Computed values

Crystal; Symmetry; Case; Functional; Remark; Highest Γ-point phonon frequency [cm^-1]; measured
B2 CuPd; Pm-3m; under biaxial strain of +2% in the (001) plane, other dimensions fixed; SevenNet-0 (machine-learned potential); without LO-TO splitting; 175; -
cubic TiO2 (titanium oxide); Fd-3m; P = 4.5 GPa; PBE; without LO-TO splitting; 1036; TiO2 (rutile, P42/mnm) at ambient pressure: highest zone-centre phonon 24.78 THz, or 826.6 cm⁻¹ (B2g mode, Raman scattering)
rhombohedral NiBr2 (nickel bromide); R-3m; +1.6% (0001) biaxial strain; vdW-DF-C09; "doubtful: differences from other cells or methods may come from unequal k-meshes, smearings or other settings; without LO-TO splitting"; 198; -
tetragonal ordered Mg0.5Zn0.5Se; P-4m2; +1% (100) biaxial strain; PET-MAD-S 1.6 (machine-learned potential); without LO-TO splitting; 304; -